Computed values

Within VASP (PBEsol, Makov-Payne), V_O3 (threefold site) adjacent to Mg in HfO₂ with Δμ(O) = −4.5 eV is found to have a first-electron trap depth of 0.669 eV, an effective Hubbard U of the defect of 0.572 eV and an E_b of 1.79 eV.

Within our DFT code (r²SCAN, Freysoldt), Mg-adjacent fourfold vacancy in the Y₂O₃ lattice at a Δμ(O) of −2 eV is found to have a first-electron trap depth of 1.75 eV, a first-electron relaxation energy of 0.883 eV, an effective Hubbard U of the defect of 0.968 eV and an E_b of 1.30 eV.

Ge–V_O–Y complex (threefold O site) in ZrO₂ at Δμ(O) = −3 eV was studied in VASP (HSE06 single points, Freysoldt), where its first-electron trap depth equals 1.88 eV, its first-electron relaxation energy equals 1.64 eV, its optical ionisation energy of the first captured electron equals 3.52 eV and its E_b equals 1.27 eV.